Crystal; Symmetry; Functional; Computed smallest direct gap [eV]
orthorhombic disilicon dinitride oxide (Si₂N₂O); Cmc2₁; PBEsol+D3; 5.219
monoclinic CuAgSi₂N₂O₂; Pm; PBEsol+D3(BJ); 1.323